Task: estimate the RPBE ΔSCF on r2SCAN+rVV10 geometries result for a surface Ru atom (bonded to 6 Al and 4 Ru, and to Cl of the adsorbate; level with the adsorbate-free surface's top heavy atom; one of 2 alike) beside reacted SiMe2Cl2 (split into C2H6Si (on Ru) and 2 × Cl (on Al and Ru)) on clean RuAl(110) (coverage 1.00 per nm²) (remark: its lab check passed, but had no case like this; its calibration, in a metal, may not carry over; other products may be lower).
Answer: binding energy of the Ru 3d5/2 photoemission line (zero at the Fermi level, calibrated using one measured line) 278.62 eV

Task: estimate the ωB97M-V//ωB97X-D3(BJ) result for gaseous SiF2(OtBu) (name: (tert-butoxo)difluorosilicon) (remark: not checked against measurements).
Answer: VIE 8.85 eV, adiabatic ionisation energy 7.32 eV, vertical electron affinity 1.14 eV, AEA 2.11 eV and vertical detachment energy of the anion 2.97 eV

Task: estimate the DD-RSH-CAM result for Zr_Al in zinc blende aluminum phosphide (space group F-43m, #216).
Answer: nearest-neighbor Zr-P distance (charge state +1) 2.49 Å and zirconium displacement from the lattice site in the +1 charge state 0.12 Å

Q: What does transition-state theory with Eckart tunneling on PBE0-D3(BJ)//ωB97X-D3(BJ) give for the gas-phase ligand substitution of SnCl4 with SiH3N(CH3)2, giving Sn(N(CH3)2)Cl3 and releasing SiH3Cl (remark: not checked against measurements)?
A: The log10 k at 100 °C (high-pressure limit, k in cm³ molecule⁻¹ s⁻¹) is -20.1, the log10 k at 200 °C (high-pressure limit, k in cm³ molecule⁻¹ s⁻¹) is -19.2, the log10 k at 300 °C (high-pressure limit, k in cm³ molecule⁻¹ s⁻¹) is -18.5 and the log10 k at 400 °C (high-pressure limit, k in cm³ molecule⁻¹ s⁻¹) is -18.1.

Task: estimate the HSE06 on r2SCAN geometries result for an O atom (bonded to 4 In at 2.16 to 2.26 Å) in amorphous oxide with a metal composition of In:Ga:Zn = 4:2:3 (defect-free, quenched sample 2) (remark: such values missed their lab check; a learned potential made the glass).
Answer: ¹⁷O C_Q 2.59 MHz

Task: estimate the RPBE//rev-vdW-DF2 result for the reaction CNH2* → NH2* + C* on Si-terminated TiSi(210) (axes b < c < a).
Answer: transition-state energy relative to the adsorbed reactant 1.69 eV

Task: estimate the PBEsol result for a single Ir adatom on bare wurtzite ZnO(10-10) (unreacted with the surface) (remark: the same calculation in r2SCAN+rVV10 missed its lab check; rests on an intact structure that is metastable against reacting with the surface).
Answer: Eb = E_slab + E_atom − E_slab+atom 3.07 eV

Task: estimate the PBEsol at r2SCAN's lattice result for the (O_i + C_i) complex in 4H-silicon carbide (space group P63mc, #186) (4H polytype, charge +1, Cs symmetry, local vibrational mode: the highest of 4, mainly a stretch of C-C).
Answer: harmonic vibrational wavenumber 1426 cm⁻¹

Task: estimate the r2SCAN with HSE06 band edges result for interstitial Mn in GeSi3 (space group P-4m2) (an ordered alloy) (remark: a lower state may be missing; this method missed its lab check).
Answer: lowest value of q among the stable charge states 0.00 e

Q: What does PBE0-D3(BJ) on r2SCAN+rVV10 geometries give for the reaction Al-O + CH3OH → Al-OCH3 + H-O of one molecule with one Al-O bond in a-Al2O3 (mean over 2 typical bonds) (remark: barely checked against measurements; a learned potential made the glass; probably about 0.2 eV too low, to judge by coupled cluster on molecules; the search is unsure in glasses with a metal; many such bonds gave no path; the molecule may have easier ways to react; at some sites the attacked bond doesn't fully break; a higher saddle may lie on the way; at some sites it includes a lasting rearrangement of the glass)?
A: The ETS (vs. free gas + empty glass) is 4.60 eV.

Q: What does r2SCAN on rescaled PBEsol geometries give for a freestanding 0.8-nm-thick (110)-oriented thin film of cobalt aluminide (space group Pm-3m, #221) (4 atomic layers, with 8.9 H atoms/nm² adsorbed in an ordered layer on the top face) (remark: not checked against measurements)?
A: The surface binding energy per adsorbed H atom with respect to ½ H2 (negative if favourable, not ZPE-corrected) is -0.77 eV.

Q: What does r2SCAN with a full core hole give for an O atom (neighbours In at 2.06 Å (which has 5 O), In at 2.09 Å (6 O), In at 2.10 Å (5 O)) in amorphous oxide with a metal composition of In:Ga:Zn = 10:1:1 (defect-free, quenched sample 1, 1 eV broadening, energy scale calibrated to ZnO's measured peak) (remark: not checked against measurements; a learned potential made the glass)?
A: The absolute height of the 1st of 4 peaks in the oxygen K-edge absorption spectrum is 0.98 Mb, the oxygen K-edge photoabsorption cross section at peak 2 of 4 is 0.68 Mb, the σ_peak (O K-edge XAS, peak 3 of 4) is 0.66 Mb and the oxygen K-edge X-ray absorption cross section at peak 4 of 4 is 0.40 Mb.

Q: What does rev-vdW-DF2//r2SCAN+rVV10 give for the reaction Hf(NMe2)4 → HfC8H24N4(H)* (in which the surface's O-H bond parts, with what it took from the surface in brackets; Hf(NMe2)4 = tetrakis(dimethylamido)hafnium) at a full inhibitor layer of acetylacetone (enol) (bound by Hacac + OH* → C5H7O2* + H2O; 3.3 per nm²) on a-HfO2 (6.7 OH/nm²) (1.19 nm² cell) (remark: not checked against measurements; one patch of a glass that a learned potential made)?
A: The ΔETS (vs. separated reactants) is 0.57 eV, the transition-state energy relative to the adsorbed state is 1.20 eV, the ΔETS = ETS(with inhibitor) − ETS(without inhibitor), best site on each surface is 2.44 eV and the reaction energy with the products still adsorbed, referenced to the separated reactants is -0.28 eV.

Q: What does ωB97X-D3(BJ) give for the transition state of the gas-phase protolysis Co(tmeda)Cl2 + HI → Co(tmeda)ClI + HCl (quartet path; tmeda: tetramethylethylenediamine)?
A: The forming H–Cl bond length is 1.62 Å and the H–Cl Mayer bond order (forming bond) is 0.37.

Q: What does HSE06-D3(BJ)//r2SCAN+rVV10 give for the reaction O-[C3H9Si]* + Ru(EtCp)2 → O-Ru(EtCp)* + [C3H9Si]EtCp (Ru(EtCp)2 = bis(ethylcyclopentadienyl)ruthenium) at a full inhibitor layer of (dimethylamino)trimethylsilane (bound by SiMe3(NMe2) + H* → SiC3H9* + C2H7N; 2.5 per nm²), less one molecule per cell, on α-cristobalite SiO2(101) with 4.9 single silanols per nm² (1.63 nm² cell) (remark: not checked against measurements; a higher saddle may lie on the way; from a constrained structure, not a true saddle)?
A: The ΔETS (vs. separated reactants) is 2.98 eV and the transition-state energy relative to the adsorbed state is 3.86 eV.

Task: estimate the B2GP-PLYP-D3(BJ)//ωB97X-D3(BJ) result for the gas-phase dissociative electron attachment e⁻ + B(OMe) → B + OCH3⁻ (remark: not checked against measurements).
Answer: thermochemical reaction threshold ΔE(0 K) 4.72 eV